Simulation summary

## pyridine adsorbed on β-Si3N4(0001) with 6.0 Si-H and 6.0 NH per nm², coverage 0.67 per nm², intact
RPBE-D3//r2SCAN+rVV10 results
remark: not checked against measurements
E$_{slab}$+ads − E$_{slab}$ − E$_{ads}$,free: -0.52 eV

## amorphous SiO$_{2}$ with fluorine, reconstructed, recoil ejection of SiF from the surface, kick along the outward normal to the group SiF as a whole, which has 3 Si-O bonds to the surface and whose Si lies 1.22 Å below the highest atom, 1.45 nm² cell at 0 K
r2SCAN molecular dynamics results
remark: not checked against measurements; a learned potential made the glass
residual outward E$_{trans}$ of escaped SiFO (est., E$_{recoil}$ = 23.14 eV): 0.83 eV

## Ru(c-C(CHCH$_{3}$)CHCHCHCHCH)* → Ru* + c-C(CHCH$_{3}$)CHCHCHCHCH* on Ru(10-11)
harmonic transition-state theory on r2SCAN+rVV10//rev-vdW-DF2 results
remark: the same calculation in rev-vdW-DF2 missed its lab check on barriers; an adsorbate's ring lies on the surface, and has nearly left its metal; close to its periodic image, so may depend on the cell's size
log10 of the forward rate constant in s⁻¹ at 200 °C: -0.1
log10 of the forward rate constant in s⁻¹ at 300 °C: 2.1
log10 of the forward rate constant in s⁻¹ at 400 °C: 3.7

## SiH$_{2}$CH$_{3}$ on Co/Si-terminated CoSi(100) + 3.2 Me-amd/nm² precoverage, 1.56 nm² cell, Me-amd: N,N'-dimethylacetamidinate
optB88-vdW//rev-vdW-DF2 results
remark: the same calculation in rev-vdW-DF2 missed its lab check on clean surfaces; the layer has a lower arrangement that the search missed; the clean surface's cell may differ in width
shift in adsorption energy vs. the clean surface (positive if weaker): 0.73 eV